DFT results

rev-vdW-DF2 gives an adlayer of iPr-amd on Al/Cu-terminated η2-CuAl(001) (axes b < c < a) (1.48 nm² cell, iPr-amd: N,N'-diisopropylacetamidinate) (remark: not checked against measurements) a mean formation energy per adsorbate (0.7 per nm², against CH4(g), NH3(g) and H2(g)) of 4.52 eV, a mean formation energy per adsorbate (1.4 per nm², against CH4(g), NH3(g) and H2(g)) of 4.48 eV and a mean formation energy per adsorbate (2.0 per nm², against CH4(g), NH3(g) and H2(g)) of 5.08 eV.

RPBE//rev-vdW-DF2 predicts that SiCl overlayer on Ti₅Si₃(0001) with both Si and Ti exposed (1.44 nm² cell) (remark: not checked against measurements; at best metastable in rev-vdW-DF2; the program warned about an electronic state) has a mean formation energy per adsorbate (5.6 per nm², against SiH4(g), HCl(g) and H2(g)) of -0.95 eV.